compound & space group & functional & enthalpy of formation [eV atom⁻¹] \\
\hline
Sb$_4$Te$_3$ & R$\bar{3}$m & SG4 & -0.08 \\